DFT results

## wurtzite GaN in P63mc, Sb on N's site, charge +2, spin 1, about C1 symmetry, nucleus: Ga with 3 N at 1.89 to 1.92 Å and 1 Sb at 2.47 Å, 2.47 Å from the atom with the most spin
HSE06 results
remark: the ground state is unsure
⁶⁹Ga quadrupolar coupling constant C$_{Q}$: 46.4 MHz
η$_{Q}$: 0.24
spin density integrated over the atom's Voronoi cell: 0.068 electrons
local s-channel spin population (PAW-sphere projection): -0.004 electrons
N$_{p}$↑ − N$_{p}$↓ in the atom's PAW sphere: 0.027 electrons
integrated d spin density inside the atomic PAW sphere: 0.015 electrons

## RuO(OH)* on mixed Ru/Si-terminated RuSi(110) (CsCl structure)
rev-vdW-DF2 results
shortest Ru-Si distance (adsorbate Ru, surface Si): 2.33 Å
shortest bond between an Ru atom of the adsorbate and an Ru atom of the surface: 2.72 Å
shortest O-Ru distance (adsorbate O, surface Ru): 2.02 Å
longest ruthenium-oxygen bond length in the adsorbate: 2.02 Å
internal O-H bond length of the adsorbate: 0.98 Å